Calculated properties

Q: What does PET-OMat-S (machine-learned potential) give for orthorhombic ordered In0.625Ga0.25Al0.125Sb (Amm2, no. 38)?
A: The enthalpy of formation is -0.1 eV/atom.

Q: What does DFT-PBEsol give for InSe (Pnnm)?
A: The theoretical Eg is 0.3 eV.
Experiment gives InSe (γ (InSe-I)) a band gap of 1.27 eV (298 K).

Task: estimate the HSE06@PBE result for a (11-20) slab of rhombohedral ordered Mg0.5Hg0.5Se0.5Te0.5 (R3m, no. 160) (4.4 Å film).
Answer: ionization potential (IP) 6.1 eV

Q: What does DFT-PBE give for a (010) slab of orthorhombic PtNiSi2 (Pmc2_1, no. 26) (5.9 Å film)?
A: The WF is 4.7 eV.

Q: What does PW91 give for the (100) surface of Co2GeSi (P21) (13.6 Å film) (remark: doubtful: it includes the strain energy of another functional's geometry)?
A: The specific surface energy is 1.6 J m-2.

Task: estimate the TPSS result for monoclinic ordered LaTa0.5Nb0.5O4 (P2, no. 3).
Answer: hole effective mass (harmonic mean over directions) 1.899 m_0

Q: What does r2SCAN+rVV10 give for Sn7Ge (P-43m)?
A: The D(E) averaged from about 0.4 eV below to about 0.4 eV above EF is 0.067 states/eV per atom.

Task: estimate the DFT-PBE result for a sheet of PbBr2 (Cmce) (4 layers).
Answer: electron affinity 4.3 eV

Task: estimate the PBE+D3(BJ) result for a Sb-on-S substitution (next to 3 Ta) in trigonal MoTaS2Se2 (P3m1, no. 156) (1 in 8).
Answer: D(E) averaged from about 0.4 eV below to about 0.4 eV above EF 0.361 states/eV per atom

Task: estimate the DFT (LDA) result for triclinic ordered MgSi0.75Ge0.25N2 (P1, no. 1).
Answer: crystal density 3.553 g/cm3, average nearest-neighbor distance 1.823 Å, length of lattice vector a 5.002 Å, b lattice parameter 5.298 Å, lattice parameter c 6.459 Å and average distance from Ge to its 4 nearest neighbors 1.845 Å

Task: estimate the DFT-PBE result for the (11-20) surface of TaWN2 (P-6m2) (7.3 Å film).
Answer: average nearest-neighbor distance 2.125 Å, slab thickness between the outermost nuclei 5.711 Å and shortest interatomic distance 2.037 Å

Q: What does DFT-PBE give for a (100) slab of orthorhombic OsB2 (Pmmn, no. 59) (5.8 Å film)?
A: The D(E) averaged from about 0.2 eV below to about 0.2 eV above EF is 0.335 states/eV per atom.